Calculated properties

When Ta₃NbV intermetallic [No. 12] is calculated with r2SCAN+SOC (remark: doubtful: it includes the strain energy of another functional's geometry), the enthalpy of formation is 0.04 eV/atom. When Ta₄Ru intermetallic [No. 87] is calculated with PBEsol, the enthalpy of formation is -0.21 eV/atom. We ran LDA on Ta₅W₆Mo intermetallic [No. 71] (remark: doubtful: it includes the strain energy of another functional's geometry) and found that its enthalpy of formation is -0.10 eV/atom. We ran PET-OMat-S (machine-learned potential) on V₅GaAl₂ intermetallic [No. 139] and found that its enthalpy of formation is -0.17 eV/atom. We ran r²SCAN on PdAuAl₄ intermetallic [No. 123] and found that its enthalpy of formation is -0.57 eV/atom. We ran r²SCAN on strontium rhodium cobalt silicide (Sr₂RhCoSi₂) [No. 115] and found that its enthalpy of formation is -0.62 eV/atom. We ran HSE06 on Pt₅Zn intermetallic [No. 123] (remark: doubtful: it includes the strain energy of another functional's geometry) and found that its enthalpy of formation is -0.24 eV/atom. We ran HSE06+D3(BJ) on zirconium tantalum telluride (Zr₂TaTe₆) [No. 12] and found that its enthalpy of formation is -0.80 eV/atom. When Ca₆Zn₅Sn intermetallic [No. 71] is calculated with HSE06, the enthalpy of formation is -0.29 eV/atom. We ran r²SCAN on barium gallium telluride (BaGa₂Te₄) [No. 66] and found that its enthalpy of formation is -0.95 eV/atom. When Cu₄Si₂Se₅S [No. 8] is calculated with MS2 (remark: doubtful: it includes the strain energy of another functional's geometry), the enthalpy of formation is -0.23 eV/atom. When SrScAgSSe₂ [No. 63] is calculated with PBEsol, the enthalpy of formation is -1.48 eV/atom.